r2SCAN predicts that Pt3La4Te in P6_3/mmc, hexagonal (remark: metallic, and in good metals electrons carry most of the heat) has a Pugh's ratio B/G of 2.42, a speed of longitudinal sound waves of 3.49 km/s, a transverse speed of sound of 1.80 km/s, a mean sound speed of 2.02 km/s, a ΘD of 195 K and a minimum phonon thermal conductivity of 0.42 W/(m K).
r2SCAN predicts that AuLa2C2 in C2/c, monoclinic has an imaginary part of the dielectric constant due to interband transitions at 0.5 eV of 30, an imaginary part of the dielectric constant due to interband transitions at 0.75 eV of 33, an imaginary part of the dielectric constant due to interband transitions at 1 eV of 24, an imaginary part of the dielectric constant due to interband transitions at 1.25 eV of 17, an imaginary part of the dielectric constant due to interband transitions at 1.5 eV of 13 and an imaginary part of the dielectric constant due to interband transitions at 2 eV of 10.
r2SCAN predicts that GaPt2Sb in P-6m2, hexagonal has a volume-normalised absorption cross-section of a small spherical particle in water over 400–700 nm of 17 μm²/μm³ and a volume-normalised absorption cross-section of a small spherical particle in water over 700–1350 nm of 7.5 μm²/μm³.
HSE06 predicts that BaSi2O5 in Pnma, orthorhombic has a theoretical bandgap energy of 6.58 eV.
r2SCAN predicts that Zn2Zr6Hf in P-1, triclinic has a plasma frequency of 2.44 eV, a root-mean-square Fermi velocity of 2.14 ×10⁵ m/s, a ρ0λ product of 19.3 ×10⁻¹⁶ Ω m², a minimum plasma energy ħω_p of 2.24 eV, a maximum plasma frequency of 2.69 eV and a ρλ product along the best axis of 16.1 ×10⁻¹⁶ Ω m².
r2SCAN+rVV10 shifted to the HSE06 gap predicts that Ag3TlNa2Br6 in C2/m, monoclinic has a static index of refraction (electronic only) of 2.07, an ion-clamped dielectric constant of 4.30, a refractive index at 589 nm of 2.15, a static electronic birefringence of 0.032, a double refraction for 589 nm light of 0.040 and an Abbe coefficient of 18.
r2SCAN gives Cs2KCoC6N6 in P2_1/c, monoclinic a Vzz at the Cs nucleus of -3.09 ×10²¹ V/m², a Cs-site field-gradient asymmetry parameter of 0.62, an unsigned quadrupole coupling constant (QCC) of Cs of 0.256 MHz, a highest Cs NQR frequency of 0.053 MHz, a Vzz at the K nucleus of 0.47 ×10²¹ V/m² and a K-site field-gradient asymmetry parameter of 0.96.
r2SCAN+U+rVV10 gives CoYRbCl6 in C2, monoclinic a heat of formation of -2.01 eV/atom.